Computed values

Formula, Symmetry, Theory, Density of states at the Fermi level [per eV per atom]
Ni3Zn4, P63/m, r²SCAN, 0.48
CaAg5Zn7, Imm2, r²SCAN, 0.33
Cr4Mn, I4/m, r²SCAN, 0.58
TiAuGa, Immm, r²SCAN, 0.45
HfCuGe, I4/mmm, r²SCAN, 0.24
Ca3PtSn3, C2/m, r²SCAN, 0.29
Ba3Cu2Au4, C2/m, r²SCAN, 0.34
LaCoIn, C2/m, r²SCAN, 0.50
Ca2LaNi3Pt6, R-3m, r²SCAN, 0.57
Y6SiTe5, C2/m, r²SCAN+rVV10, 0.48
TlV2O6, C2/m, r²SCAN, 0.38
ordered YZnIn0.5Al0.5, Cm, r²SCAN, 0.47
Ni7Ge, Fm-3m, r²SCAN, 0.85
Ti3Ta, Imm2, r²SCAN, 1.05
La2Cu3InSn4, P-4m2, r²SCAN, 0.16
SrTiAsF, P4/nmm, r²SCAN, 0.21
Ca3Ir2Ge2, Pbcm, r²SCAN, 0.32
Ti8Rh3Pd, P4/mmm, r²SCAN, 0.48
NbPdSi, P21/m, r²SCAN, 0.50
CaGaAl, P-6m2, r²SCAN, 0.41
Ti4Fe3Ni, Pmmm, r²SCAN, 0.54
CuZn2GeSe4, I-42m, r²SCAN, 0.46
Sc5Au2, Ibam, r²SCAN, 0.45
ScAgGe, P-62m, r²SCAN, 0.15
Na3TlF7, Cm, r²SCAN, 0.067
Ca2Ru7B8, P42/m, r²SCAN, 0.29
Ca8SnGe2, C2/m, r²SCAN, 0.46
Y2Au6In, P-3m1, r²SCAN, 0.40
CaZr3Rh4, R-3m, r²SCAN, 0.65
YRe2, P63/mmc, r²SCAN, 0.71
Hf2TiRu3, P4/mmm, r²SCAN, 0.20
Mn8N, I4/mmm, r²SCAN, 0.61